Calculated properties

Calculations on BaSrMgAg (F-43m) with r2SCAN yield a plasma energy of 3.99 eV, a root-mean-square Fermi velocity of 4.82 ×10⁵ m/s and a ρλ of 15.8 ×10⁻¹⁶ Ω m².

With r2SCAN, we obtain for YCuOS (Pmmn) a formation enthalpy of -2.21 eV atom⁻¹.